MgAg2SnS4 [P-42m], -3% biaxial strain in the (001) plane; PBEsol; strain-induced change in total energy: 6.701 meV per atom; average in-plane normal stress (+ tensile, − compressive): -1.540 GPa
potassium aurate(III) (KAuO2) [Cmcm], +0.75% biaxial strain in the (001) plane; PBEsol; theoretical direct gap Eg,dir: 1.984 eV
KNa2P [Pmmn], -0.75% biaxial strain in the (001) plane; SCAN; theoretical direct gap Eg,dir: 0.668 eV
NaGeO6I [P312], -3% biaxial strain in the (0001) plane; PBEsol; strain-induced change in total energy: 23.01 meV per atom; average in-plane normal stress (+ tensile, − compressive): -9.959 GPa
GaAlS3 [R32]; PET-OMAD-S (machine-learned potential); G_Hill: 41.37 GPa; VRH Young's modulus: 108.4 GPa; C11: 162.2 GPa; C12: 73.04 GPa; C13: 56.71 GPa; C33: 161.4 GPa
ordered Cs0.4Li0.6At [C2/m], +1.2% biaxial strain in the (100) plane; optB88-vdW; theoretical direct gap Eg,dir: 2.949 eV
CuGeAs2 [I-42d]; HSE06; formation energy: 0.01 eV per atom
Ga2AlSb3 [P63mc]; AM05; theoretical E_gap: 0.20 eV